Within HSE06, TlBa3N3 in P6_3/m is found to have a calculated E_g of 1.14 eV.
KMo2O4 in P1 was studied in HSE06, where its calculated E_g equals 0.89 eV.
Within HSE06+D3, SrCu2SiTe4 in I-42m is found to have a calculated E_g of 0.30 eV.
HgTaO3 in P4_12_12 was studied in HSE06, where its calculated E_g equals 4.05 eV.
Within HSE06, Ca3PtP2 in Pnma is found to have a calculated E_g of 0.43 eV.
Within HSE06, ZnMnGa4S8 in P-4 is found to have a calculated E_g of 3.43 eV.
Within DD-RSH-CAM with spin-orbit coupling, Y3ScO6 in Ia-3 is found to have a calculated E_g of 6.71 eV.
BaTiOF4 in Pc was studied in r2SCANh, where its calculated E_g equals 5.67 eV.